We ran r2SCAN meta-GGA on TiCoNiSn (F-43m) and found that its mean atoms-in-molecules (AIM) basin volume for Ti is 10.1 Å^3, its mean atoms-in-molecules (AIM) basin volume for Co is 14.2 Å^3, its mean atoms-in-molecules (AIM) basin volume for Ni is 14.1 Å^3 and its mean atoms-in-molecules (AIM) basin volume for Sn is 17.9 Å^3.